Calculated properties

isolated Pt atom on suspended defect-free single-layer 2H-WSe₂, strained 6% biaxially in tension, as adsorbed by r2SCAN+rVV10 (remark: this method missed its lab check) → perpendicular distance from the mid-plane of the sheet 0.96 Å
one Ta atom on free-standing monolayer h-BN with a single B vacancy, at 2% biaxial tension, as adsorbed by r2SCAN+rVV10 (remark: this method missed its lab check) → perpendicular distance from the mid-plane of the sheet 1.17 Å
single Re atom on freestanding 1H-phase WS₂ monolayer with both S atoms removed from each of two neighbouring columns, as adsorbed by r2SCAN+rVV10 (remark: this method missed its lab check) → perpendicular distance from the mid-plane of the sheet 1.48 Å
one Cs atom on free-standing monolayer 1H-NbS2 with two S vacancies, one in each face and as close as they can be, at the transition state for passing through by rev-vdW-DF2 → perpendicular distance from the mid-plane of the sheet 0.06 Å, Bader charge of Cs 0.65 e, Hirshfeld magnetic moment of Cs 0.00 Bohr magnetons, total magnetic moment 0.0 Bohr magnetons, distance of closest approach between Cs and Nb atoms 2.91 Å, distance of closest approach between Cs and S atoms 3.13 Å